Formula	Space group	System	Method	Remark	Mean electron effective mass [m_e]
Zn4HgSeTe4	P1	-	DFT (PBEsol)	-	0.06
C6H3I3	P212121	at 4.5 GPa	r²SCAN+D3(BJ)	doubtful: two programs disagree under rVV10	1.12